## amorphous InGaZnO₄, Ga atom (bonded to 4 O; 3.37 Å from the defect) at an O vacancy (charge 0; the missing O was bonded to 2 In and 1 Zn; nearest metals In at 1.7 Å, In at 2.0 Å, Zn at 2.6 Å, Ga at 3.4 Å and Ga at 3.7 Å)
HSE06 on r2SCAN geometries results
remark: such values missed their lab check; a learned potential made the glass
⁷¹Ga NMR quadrupolar coupling parameter C_Q: -14.3 MHz